A neutral Ir vacancy in half-Heusler IrMnSb (#216) (24 atoms per supercell) was studied in DFT-PBEsol, where its density of states within about 0.4 eV of the Fermi level equals 0.480 states/eV per atom, its spin polarisation near the Fermi level equals 30.51 %, its net spin moment of the cell equals 25.95 μB and its largest spin moment on one atom equals 3.521 μB.

hexagonal Co3 Ge2 Si1 Ti3 (#174) was studied in RPBE, where its density of states within about 0.4 eV of the Fermi level equals 0.745 states/eV per atom.

Within rVV10, a neutral W vacancy in hexagonal Nb1 Se4 W1 (#187) (24 atoms per supercell) (remark: doubtful) is found to have a density of states within about 0.4 eV of the Fermi level of 0.753 states/eV per atom.

As substituting for Si in CoNiSi4 (P4/mmm) (under -1% of biaxial strain in the (001) plane, 6.25% As) was studied in DFT-PBEsol, where its density of states within about 0.4 eV of the Fermi level equals 0.201 states/eV per atom.